First-principles data

Task: estimate the HSE06 result for Sr₅Se₄Te [I4/m].
Answer: calculated bandgap 2.92 eV